{"formula": "In2Ga2AlP5", "sg": "#160", "case": "pressure: 0.5 GPa", "xc": "SCAN", "harmonic mean of the directional hole effective masses [m_e]": 0.249}
{"formula": "InGaAl4As6", "sg": "#21", "xc": "r²SCAN+D4", "harmonic mean of the directional hole effective masses [m_e]": 0.237}